formula, symmetry, case, functional, remark, specific surface energy [J m⁻²]
LaZnAs2, P4/nmm, "(100) surface, 6.1 Å film", DFT-HSE06, doubtful: it includes the strain energy of another functional's geometry, 0.7
Na2CdSTe, P3m1, "(11-20) facet, film thickness 6.8 Å", PET-OMat-S (machine-learned potential), -, 0.3
V2ZnN, P6_3/mmc, "(10-10) facet, film thickness 12.4 Å", PET-MAD-S 1.6 (machine-learned potential), -, 2.5
BaFe2Se4, I4/m, "(101) facet, film thickness 12.9 Å", SevenNet-l3i5 (machine-learned potential), not the ground state, 0.4
Rb2RhF6, P-3m1, "(11-20) surface, 5.9 Å film", DFT-PBEsol, -, 0.3
ordered Ta0.75Nb0.25P, Imm2, "(100) facet, film thickness 8.2 Å", DFT-PBEsol, -, 2.8
Pt4Pd3Sb, I4/mmm, "(100) facet, film thickness 6.0 Å", DFT-HSE06, doubtful: it includes the strain energy of another functional's geometry, 1.6
Mg2In7, P-31m, "(0001) facet, film thickness 14.4 Å", DFT-HSE06, doubtful: it includes the strain energy of another functional's geometry, 0.4
HfCuZn, P-6m2, "(11-20) facet, film thickness 10.7 Å", r2SCAN+SOC, -, 1.9
Sr2PdIn2Sn4, I4/mmm, "(101) facet, film thickness 11.4 Å", DFT-r2SCAN, -, 0.5
Y5Sc4In4, I4/m, "(101) facet, film thickness 8.8 Å", r2SCAN+D3(BJ), -, 1.4
Mg4Cu2Zn, R-3m, "(0001) facet, film thickness 21.1 Å", DFT (LDA), doubtful: it includes the strain energy of another functional's geometry, 1.0
CaBiO2I, I4mm, "(100) facet, film thickness 6.0 Å", MACE-MPA-0 (machine-learned potential), -, 0.7
Ba3AuAg3, C2/m, "(001) facet, film thickness 15.9 Å", rMS-RPBEl, doubtful: it includes the strain energy of another functional's geometry, 0.4
In3Ga2As2Sb3, I-4m2, "(100) facet, film thickness 8.7 Å", r2SCAN+rVV10, -, 0.6
BaNiGa2, Cmcm, "(001) facet, film thickness 10.6 Å", r2SCAN+rVV10, doubtful: it includes the strain energy of another functional's geometry, 1.1